First-principles data

Crystal; Case; Functional; Remark; Result
gaseous InBr3(PMe3); name: tribromo(trimethylphosphine)indium; ωB97M-V//ωB97X-D3(BJ); -; "contribution of indium 5s atomic orbitals to the molecular orbital holding the excess electron in the relaxed anion 40 %; contribution of bromine 4p atomic orbitals to the molecular orbital holding the excess electron in the relaxed anion 38 %; contribution of indium 5p atomic orbitals to the molecular orbital holding the excess electron in the relaxed anion 16 %; rms radius of the added electron's orbital at the anion equilibrium geometry 2.5 angstrom"
clean Co(0001); "MoCl5 adsorbed on a full inhibitor layer of bis(dimethylamino)dimethylsilane (bound by SiMe2(NMe2)2 → SiC6H17N2* + ½ H2; 0.7 per nm²), 1.47 nm² cell"; r2SCAN+rVV10; "not checked against measurements; the inhibitors move aside, over an unknown barrier"; molecular E_ads, negative for exothermic adsorption -4.81 eV
rearranged form of α-cristobalite SiO2(101) with NH2; recoil ejection of O from the surface, kick along the outward normal to the O atom, which has 2 O-Si bonds to the surface and lies 2.29 Å below the highest atom, 1.63 nm² cell at 0 K, one trajectory after a recoil of 12.33 eV; r2SCAN molecular dynamics; -; "upward displacement of the O atom at 56.78 fs 3.50 angstrom; upward displacement of the O atom at 70.28 fs 4.02 angstrom; upward displacement of the O atom at 83.78 fs 4.53 angstrom"
reaction SiH4* + Cl* → SiH3* + HCl* on Co/Si-terminated CoSi(100) precovered with 8.5 Cl per nm²; 1.17 nm² cell; harmonic transition-state theory on RPBE//rev-vdW-DF2; "the surface itself rearranges; the layer rearranges into a higher form than its reference, and a lower one may exist; the barrier may be too high, as the path starts above the reactants' lowest state"; "log10 of the forward rate coefficient in s⁻¹ per surface site at 200 °C, for unit coverages of the reactants -19.0; log10 of the forward rate coefficient in s⁻¹ per surface site at 300 °C, for unit coverages of the reactants -13.9; log10 of the forward rate coefficient in s⁻¹ per surface site at 400 °C, for unit coverages of the reactants -10.4"
amorphous In-Zn oxide (In:Zn = 1:2); "O atom (neighbours Zn at 1.86 Å (which has 3 O), Zn at 1.90 Å (4 O), Zn at 1.94 Å (4 O); 3.28 Å from the defect) at an O vacancy (charge 0; the missing O was bonded to 1 In and 3 Zn; nearest metals In at 1.3 Å, Zn at 1.7 Å, Zn at 2.4 Å, Zn at 2.6 Å and Zn at 3.5 Å)"; r2SCAN ΔSCF; "not checked against measurements; a learned potential made the glass"; XPS chemical shift ΔE_b of the O 1s level relative to its mean in the defect-free film -0.35 eV
freestanding (010)-oriented monoclinic Hf0.5Zr0.5O2 (P21/c) thin film with a thickness of 6 cation layers; Hf and Zr in alternate planes, in-plane lattice relaxed, with areas as cut, bare; HSE06 on r2SCAN+rVV10 geometries; "this method missed its lab check; the k-mesh can miss a band edge"; "ionisation energy I from bulk E_v at the face with higher E_vac 8.90 eV; bulk-referenced IP of the surface with the lower vacuum energy 8.87 eV"
amorphous Ta2O5 with 4.7 OH/nm²; "reaction O-H* + Ru(EtCp)2 → O-Ru(EtCp)* + EtCpH (Ru(EtCp)2 = bis(ethylcyclopentadienyl)ruthenium) at a full inhibitor layer of butylphosphonic acid (bound by BuPO3H2 + OH* → PC4H10O3* + H2O; 4.7 per nm²), less one molecule per cell,, 1.27 nm² cell, gas at 10 Pa"; transition-state theory on r2SCAN+rVV10; "not checked against measurements; from a constrained structure, not a true saddle; one patch of a glass that a learned potential made; the reference layer relaxed to a lower form; the slab has a lower form; with estimated vibrations"; "log10 A (s⁻¹), reaction from the adsorbed state, 250 °C 12.0; log k (base 10, k in s⁻¹) for the surface reaction from the adsorbed state at 250 °C -16.1"
interstitial H in amorphous InGaZnO4 (cooled at 270 K/ps); Fermi level at the conduction band minimum, against ½H2; HSE; "a learned potential made the glass; the activation energy is too high, to judge by measurements"; std. dev. over samples of the combined lowest formation energy and long-range migration barrier, charge +1 0.13 eV
clean Mo(110); O atom (bonded to H and C, and to 2 Mo of the surface) of intact adsorbed iPrOH, coverage 0.89 per nm²; RPBE ΔSCF on r2SCAN+rVV10 geometries; not checked against measurements; core-level O 1s binding-energy shift (relative to O bonded to H and C in gaseous iPrOH, after adding the adsorbate-free surface's work function) -0.33 eV
the gas-phase reaction TiCp2(NEt2)2 → TiCp2(NEt2) + NEt2; -; a collision-limit estimate on ωB97M(2)//PBE0-D3(BJ); not checked against measurements; "upper limit of log10 k∞ (k∞ in s⁻¹) at 200 °C 0.6; upper limit of log10 k∞ (k∞ in s⁻¹) at 300 °C 4.1; upper limit of log10 k∞ (k∞ in s⁻¹) at 400 °C 6.6"
the gas-phase dissociation MoMe(CO)3 → Mo(CO)3 + CH3; -; r2SCAN-D4//ωB97X-D3(BJ); not checked against measurements; D_0 1.63 eV
Mn_3 cluster on the clean m-HfO2(-111) surface; lowest form found, unreacted with the surface; GGA-PBEsol; the same calculation in r2SCAN+rVV10 missed its lab check; energy released per atom on forming the adsorbed cluster from free gas-phase atoms (positive if exothermic) 2.19 eV
free pair of neutral silver and gold atoms; lowest electronic state found, spin-unrestricted; scalar-relativistic r2SCAN; -; "⟨S**2⟩ at r = 1.5 Å 0.00; ⟨S**2⟩ at r = 1.6 Å 0.00; ⟨S**2⟩ at r = 1.8 Å 0.00; ⟨S**2⟩ at r = 2 Å 0.00; ⟨S**2⟩ at r = 2.2 Å 0.00; ⟨S**2⟩ at r = 2.4 Å 0.00"
gas-phase electron-impact dissociative ionization HCN + e⁻ → H⁺ + CN + 2e⁻; parent molecule: hydrogen cyanide; ωB97M-V//ωB97X-D3(BJ); -; thermodynamic threshold energy at 0 K 19.09 eV
rutile-type TiO2 with 2 substitutional Y on the Ti sublattice and 1 vacancy on the O sublattice per 8-formula-unit cell; lowest arrangement found, (110) film clamped to the lattice of SnO2, space group Imm2; HSE06 on r2SCAN+rVV10 geometries; "not checked against measurements; for one orientation of the dopants"; calculated E_gap 4.10 eV
amorphous Si2N2O with 1.7 NH2/nm², 3.4 OH/nm² and 3.4 NH/nm²; "band of the bend of NH bonded to two Si (mixed with the antisymmetric Si-N stretch of NH bonded to two Si; 4 modes per cell), 1.2 nm² cell"; rev-vdW-DF2; "such values missed their lab check in r2SCAN+rVV10; one small patch, and a learned potential made the glass"; intensity-weighted band center in the harmonic approximation 1127 cm⁻¹
gaseous SiF3(acac)⁻; doublet, anion of: (acetylacetonato)trifluorosilane; ωB97X-D3(BJ); -; "stockholder (Hirshfeld) charge on Si 0.51 e; lowest net atomic charge on F from Hirshfeld population analysis -0.31 e; most positive Hirshfeld charge on a single F atom -0.26 e; Hirshfeld charge on the acac ligand -0.68 e; Hirshfeld spin population ρ_spin(Si) 0.02; Hirshfeld spin population ρ_spin of each F 0.00"
aqueous conversion of [In(C2H4NO2)(H2O)4]²⁺ (octahedral, singlet, ligand bound by 1 O on N and 1 carbonyl O, protonated at amide N) to [In(C2H4NO2)(H2O)5]²⁺ (pentagonal bipyramidal, singlet, ligand bound by 1 O on N and 1 carbonyl O, protonated at amide N); "balanced by liquid water; ligand, in any protonation state: acetohydroxamate"; ωB97M-V/SMD//B3LYP-D4 with no outer waters; not checked against measurements; ΔG° at 25 °C 7.9 kJ/mol
theta-aluminium oxide; Al vacancy, charge +2, spin 3/2, on the Al site with 4 O at a mean 1.77 Å, about C1 symmetry, nucleus: O with 2 Al at 1.90 Å, with the most spin; HSE; "a lower, rearranged state exists; the state is in doubt; the ground state is unsure"; "isotropic part of the ¹⁷O hyperfine tensor -15.2 MHz; anisotropic ¹⁷O hyperfine coupling constant b (A∥ = a + 2b) -44.5 MHz; oxygen-17 quadrupole coupling constant (QCC) -15.7 MHz; electric field gradient asymmetry parameter 0.22; net unpaired spin inside the atomic Voronoi polyhedron 0.915 electrons; s-projected spin magnetization within the atom's PAW sphere 0.013 electrons"
aqueous oxidation of the Si-H bond of Si(OSiH3)3-H (a cluster model of silicon's native oxide) by peracetic acid with HF; 3 further explicit waters, etchant at 1 mol/L, its parts already together, multistep oxidation; ωB97M-V/C-PCM//B3LYP-D4; this method missed its lab check; "Gibbs energy change ΔG for forming the prereaction complex from the separated reactants at 25 °C 37.8 kJ/mol; ΔG(separated reactants → intermediate adduct) at 25 °C 83.3 kJ/mol; Gibbs energy of the second transition state relative to the separated reactants (H-O forms, Si-H breaks, O-O breaks and 2 H transfers, 25 °C) 121.9 kJ/mol; relative free energy of the product complex (PC) at 25 °C, with the sum of the isolated reactants set to zero -417.2 kJ/mol"
aqueous-phase [Ni(C2H8N2)(H2O)4]2+; "octahedral, triplet, ligand bound by 2 amine N; ligand, in any protonation state: ethylenediamine"; ωB97M-V/SMD//B3LYP-D4 with 12 explicit outer waters; -; net IAO charge on the outer-sphere waters 0.40 e
otherwise H-terminated Si(110); reaction AsH3(g) → AsH2* + H* (dissociative adsorption) at two bonded surface atoms (bare Si and bare Si), 1.25 nm² cell; transition-state theory on HSE06-D3(BJ)//r2SCAN+rVV10 with a ωB97M-V cluster correction; r2SCAN+rVV10 missed its lab check on barriers; "log10(rate/s⁻¹) per free site from the gas at 1 Torr, 400 °C 3.4; log10(rate/s⁻¹) per free site from the gas at 1 Torr, 600 °C 3.3; log10(rate/s⁻¹) per free site from the gas at 1 Torr, 800 °C 3.2; log10(rate/s⁻¹) per free site from the gas at 1 Torr, 1000 °C 3.2; log10 of the rate coefficient in s⁻¹ for crossing the barrier out of the adsorbed state at 400 °C 8.2; log10 of the rate coefficient in s⁻¹ for crossing the barrier out of the adsorbed state at 600 °C 9.3"
amorphous multicomponent oxide with In, Ga and Zn cations in a mole ratio of 4:1:1; "O atom (bonded to 3 In and 1 Ga; 2.61 Å from the defect) at an O vacancy holding two H (charge 0; as two H on metals; the missing O was bonded to 2 In, 1 Ga and 1 Zn; nearest metals Ga at 2.0 Å, In at 2.4 Å, Zn at 2.4 Å, In at 2.5 Å and In at 3.2 Å)"; LAK on r2SCAN geometries; "such values missed their lab check; a learned potential made the glass"; ¹⁷O NMR quadrupolar coupling parameter C_Q -1.36 MHz
H-transfer step from adsorbed NHNH to the Pt(111) surface, NHNH* → NHN* + H*; -; harmonic transition-state theory on r2SCAN+rVV10//rev-vdW-DF2; the same calculation in rev-vdW-DF2 missed its lab check on barriers; "base-10 logarithm of the forward reaction rate constant in s⁻¹ at 200 °C 6.4; base-10 logarithm of the forward reaction rate constant in s⁻¹ at 300 °C 7.6; base-10 logarithm of the forward reaction rate constant in s⁻¹ at 400 °C 8.5; log10(k_rev/s⁻¹) at 300 °C, per site at unit coverages 3.9; log10 of the fraction of gas-phase collisions with the surface that lead to reaction at 300 °C 0.0"